DFT results

With HSE06, we obtain for Sr₂RhGaN (P4/mmm, No. 123) a DOS near EF (about ±0.2 eV) of 0.585 states/eV per atom.
Calculations on FePdPt2 (P4/mmm) (-0.75% uniaxial strain along [110]) with LAK yield a DOS near EF (about ±0.2 eV) of 0.560 states/eV per atom and a largest atomic spin magnetic moment of 3.569 Bohr magnetons.
Calculations on MgScRh (P6̄2m, No. 189) with vdW-DF3-opt1 yield a DOS near EF (about ±0.2 eV) of 0.629 states/eV per atom.
With HSE06, we obtain for Mo6Ge2P (P-62m) a DOS near EF (about ±0.2 eV) of 0.515 states/eV per atom.
With PBEsol, we obtain for TaNi₆Tl (P4/mmm, No. 123) a DOS near EF (about ±0.2 eV) of 0.196 states/eV per atom, a Voigt–Reuss–Hill shear modulus of 94.18 GPa, a Young's modulus (Voigt–Reuss–Hill average) of 244.5 GPa, a C11 of 300.6 GPa, a C12 of 159.1 GPa and a C13 of 153.4 GPa.
With PBEsol, we obtain for Al2Sn2Se3S (Fmm2) (-1.5% uniaxial strain along [010]) a DOS near EF (about ±0.2 eV) of 0.255 states/eV per atom, an energy difference ΔE with respect to the unstrained lattice of 0.450 meV per atom and a longitudinal stress in uniaxial tension (+) or compression (−) of -0.462 GPa.
Calculations on 2H-TaS₂ (P6₃/mmc, No. 194) (under uniaxial strain of +3% in the [11̄00] direction) with HSEsol+SOC yield a DOS near EF (about ±0.2 eV) of 0.518 states/eV per atom.
With HISS+SOC, we obtain for Pd₄Au₃Al (I4/mmm, No. 139) a DOS near EF (about ±0.2 eV) of 0.148 states/eV per atom.
With LAK, we obtain for BaLuTe₂ (P4/mmm, No. 123) a DOS near EF (about ±0.2 eV) of 0.568 states/eV per atom and a Fermi-surface average of vF of 5.481 10⁵ m/s.
Calculations on Mn5Si (Cmmm) (at 6 GPa) with OFR2 yield a DOS near EF (about ±0.2 eV) of 1.088 states/eV per atom, a spin polarization ratio near the Fermi energy of 36.63 % and a largest atomic spin magnetic moment of 2.186 Bohr magnetons.
With BEEF-vdW, we obtain for MgAl (P4/mmm) a DOS near EF (about ±0.2 eV) of 0.400 states/eV per atom and a Fermi-surface average of vF of 11.74 10⁵ m/s.
Calculations on Ni2Ge (P63/mmc) (-2% biaxial strain in the (0001) plane) with r²SCAN yield a DOS near EF (about ±0.2 eV) of 0.574 states/eV per atom, an energy difference ΔE with respect to the unstrained lattice of 13.68 meV per atom and a direction-averaged in-plane stress σip (positive for tension) of -9.502 GPa.
With r²SCAN, we obtain for YAu₄Ag₂ (I4/mmm, No. 139) a DOS near EF (about ±0.2 eV) of 0.480 states/eV per atom.
Calculations on WPt₂ (Immm, No. 71) (under uniaxial strain of -0.75% in the [100] direction) with r2SCAN+SOC yield a DOS near EF (about ±0.2 eV) of 0.529 states/eV per atom, a Fermi-surface average of vF of 5.620 10⁵ m/s, an energy difference ΔE with respect to the unstrained lattice of 1.059 meV per atom and a longitudinal stress in uniaxial tension (+) or compression (−) of -3.043 GPa.
Calculations on Co₄HfNbSi₄ (Cmmm, No. 65) with r²SCAN yield a DOS near EF (about ±0.2 eV) of 0.414 states/eV per atom.
Calculations on SrZn₃Ga (I4mm, No. 107) with HISS+SOC yield a DOS near EF (about ±0.2 eV) of 0.356 states/eV per atom.
Calculations on Ta₅Pd₂ (I4/mmm, No. 139) with HISS yield a DOS near EF (about ±0.2 eV) of 0.653 states/eV per atom.
Calculations on Ti3Si5 (P-62m) with vdW-DF-C09 yield a DOS near EF (about ±0.2 eV) of 0.539 states/eV per atom.
Calculations on TaNbSi₂C₄ (P3m1, No. 156) ((101̄0) biaxial strain, ε∥ = -4.5%, ε⊥ = 0) with TM (remark: doubtful) yield a DOS near EF (about ±0.2 eV) of 0.327 states/eV per atom.
Calculations on MoRh₂Zn (I4/mmm, No. 139) with WC yield a DOS near EF (about ±0.2 eV) of 0.709 states/eV per atom and a Fermi-surface average of vF of 3.164 10⁵ m/s.
Calculations on IrRhAgGa (F-43m) with r²SCAN yield a DOS near EF (about ±0.2 eV) of 0.910 states/eV per atom and a Fermi-surface average of vF of 3.993 10⁵ m/s.
With r²SCAN, we obtain for PtNiGe₂Si₂ (R3̄m, No. 166) a DOS near EF (about ±0.2 eV) of 0.319 states/eV per atom.
Calculations on α-VIr (Cmmm, No. 65) (under uniaxial strain of -0.5% in the [100] direction) with r²SCAN yield a DOS near EF (about ±0.2 eV) of 0.491 states/eV per atom, a Fermi-surface average of vF of 3.146 10⁵ m/s, an energy difference ΔE with respect to the unstrained lattice of 0.305 meV per atom and a longitudinal stress in uniaxial tension (+) or compression (−) of -1.690 GPa.
With MS1, we obtain for Sn₄CGe₃ (Amm2, No. 38) a DOS near EF (about ±0.2 eV) of 0.233 states/eV per atom.
With WC, we obtain for NbPt2Al (P4/mmm) a DOS near EF (about ±0.2 eV) of 0.642 states/eV per atom and a Fermi-surface average of vF of 4.172 10⁵ m/s.
With HSEsol, we obtain for AgCuIn2 (Amm2) (remark: doubtful: the k-mesh, or the interpolation on it, may be too coarse) a DOS near EF (about ±0.2 eV) of 0.293 states/eV per atom and a Fermi-surface average of vF of 11.63 10⁵ m/s.
Calculations on AgCuAl (Cc, No. 9) with PBEsol yield a DOS near EF (about ±0.2 eV) of 0.289 states/eV per atom, a Voigt–Reuss–Hill shear modulus of 38.99 GPa, a Young's modulus (Voigt–Reuss–Hill average) of 106.3 GPa, an orientationally averaged unscreened plasma frequency of 7.760 eV, a product of resistivity and electron mean free path, averaged over directions of 8.783 10⁻¹⁶ Ω m² and a Voigt-Reuss-Hill Poisson ratio ν_VRH of 0.363.
With r²SCAN, we obtain for V₅Ge (Cmmm, No. 65) (at p = 5 GPa) a DOS near EF (about ±0.2 eV) of 0.800 states/eV per atom.
Calculations on Sr₂RuGa (R3m, No. 160) (-0.75% biaxial strain parallel to (0001)) with MS-PBEl yield a DOS near EF (about ±0.2 eV) of 0.787 states/eV per atom, a Fermi-surface average of vF of 3.858 10⁵ m/s, an energy difference ΔE with respect to the unstrained lattice of 1.249 meV per atom and a direction-averaged in-plane stress σip (positive for tension) of -0.794 GPa.
With rVV10, we obtain for Tl₂O₂ClI (Pmm2, No. 25) (+2.4% biaxial strain parallel to (001)) a DOS near EF (about ±0.2 eV) of 0.218 states/eV per atom, an energy difference ΔE with respect to the unstrained lattice of 7.913 meV per atom and a direction-averaged in-plane stress σip (positive for tension) of 2.137 GPa.
With r²SCAN, we obtain for BaPtAu₄ (Cmmm, No. 65) (at p = 4 GPa) a DOS near EF (about ±0.2 eV) of 0.273 states/eV per atom.
Calculations on TaVGa (Imma, No. 74) (-1% biaxial strain parallel to (100)) with PBEsol yield a DOS near EF (about ±0.2 eV) of 0.719 states/eV per atom, an energy difference ΔE with respect to the unstrained lattice of 3.230 meV per atom and a direction-averaged in-plane stress σip (positive for tension) of -3.470 GPa.